{"compound": "(100)-oriented CaCoMnGe2 surface", "space_group": "I-4m2, #119", "system": "thickness t = 5.9 Å", "method": "DFT-PBEsol", "net spin moment [μB per atom]": 0.66}
{"compound": "(100)-oriented CaCo2Si2N surface", "space_group": "I4/mmm, #139", "system": "thickness t = 3.7 Å", "method": "r2SCAN+rVV10", "net spin moment [μB per atom]": 0.34}
{"compound": "Fe5Pd7", "space_group": "C2/m, #12", "method": "DFT (LDA)", "net spin moment [μB per atom]": 1.41}
{"compound": "WRhNi6", "space_group": "I4/mmm, #139", "method": "DFT (LDA)", "net spin moment [μB per atom]": 0.00}
{"compound": "CoPt4Ni4", "space_group": "I4/mmm", "system": "(100) surface, 4.0 Å film", "method": "DFT (r2SCAN)", "net spin moment [μB per atom]": 1.00}
{"compound": "Pb2RuBiO6", "system": "slab cut parallel to the (001) plane, ~8 Å thick, indexed on the ordered crystal's axes, outermost Pb replaced by Sr", "method": "DFT-PBEsol", "net spin moment [μB per atom]": 0.30}
{"compound": "MnNi4Si4Ge2", "space_group": "C2", "method": "DFT (r2SCAN)", "net spin moment [μB per atom]": 0.38}
{"compound": "(110)-oriented Heusler Co2MnGa surface", "system": "thickness t = 6.0 Å", "method": "rSCAN", "net spin moment [μB per atom]": 1.39}